{"formula": "MnIr4Al3", "sg": "I4/mmm, #139", "xc": "r²SCAN", "states at Fermi level with spin-orbit coupling [per eV per atom]": 0.17, "cohesive energy with spin-orbit coupling [eV/atom]": 5.83}
{"formula": "Fe5NiPt4", "sg": "Pmmm, #47", "xc": "r²SCAN", "states at Fermi level with spin-orbit coupling [per eV per atom]": 0.60, "cohesive energy with spin-orbit coupling [eV/atom]": 5.09}
{"formula": "PtCu4Zn4", "sg": "I4/mmm, #139", "xc": "r²SCAN", "states at Fermi level with spin-orbit coupling [per eV per atom]": 0.32, "cohesive energy with spin-orbit coupling [eV/atom]": 3.14}
{"formula": "Ba13Bi11O36", "sg": "P-1, #2", "xc": "r²SCAN", "states at Fermi level with spin-orbit coupling [per eV per atom]": 0.13}
{"formula": "Ag2SbTeSe4", "sg": "C2/c, #15", "xc": "r²SCAN", "states at Fermi level with spin-orbit coupling [per eV per atom]": 0.36}
{"formula": "Cu2Ag3Au8", "sg": "P2/m, #10", "xc": "r²SCAN", "states at Fermi level with spin-orbit coupling [per eV per atom]": 0.27}
{"formula": "MnPt3", "sg": "P63/mmc, #194", "xc": "r²SCAN", "states at Fermi level with spin-orbit coupling [per eV per atom]": 0.71, "cohesive energy with spin-orbit coupling [eV/atom]": 5.12}
{"formula": "YbCo2Si2", "sg": "I4/mmm, #139", "xc": "r²SCAN", "states at Fermi level with spin-orbit coupling [per eV per atom]": 1.06}
{"formula": "Sr2SnSbSe5", "sg": "Cmc21, #36", "xc": "r²SCAN+rVV10", "states at Fermi level with spin-orbit coupling [per eV per atom]": 0.18}
{"formula": "La8Al2Sn", "sg": "Immm, #71", "xc": "r²SCAN", "states at Fermi level with spin-orbit coupling [per eV per atom]": 1.09}
{"formula": "Sr2Au2In3", "sg": "C2/m, #12", "xc": "r²SCAN", "states at Fermi level with spin-orbit coupling [per eV per atom]": 0.53}
{"formula": "Ta2Cr4Al3C3", "sg": "C2/c, #15", "xc": "r²SCAN", "states at Fermi level with spin-orbit coupling [per eV per atom]": 0.28, "cohesive energy with spin-orbit coupling [eV/atom]": 5.52}
{"formula": "MnNi2Pt6", "sg": "C2/m, #12", "xc": "r²SCAN", "states at Fermi level with spin-orbit coupling [per eV per atom]": 0.73, "cohesive energy with spin-orbit coupling [eV/atom]": 5.05}
{"formula": "Ca2Rh3PtSb4", "sg": "P-4m2, #115", "xc": "r²SCAN", "states at Fermi level with spin-orbit coupling [per eV per atom]": 0.51}
{"formula": "Cs2NpIr3O12", "sg": "R-3m, #166", "xc": "r²SCAN", "states at Fermi level with spin-orbit coupling [per eV per atom]": 0.50}
{"formula": "Hf2Ta2Ru", "sg": "I4/mmm", "xc": "r²SCAN", "states at Fermi level with spin-orbit coupling [per eV per atom]": 1.07, "cohesive energy with spin-orbit coupling [eV/atom]": 6.92}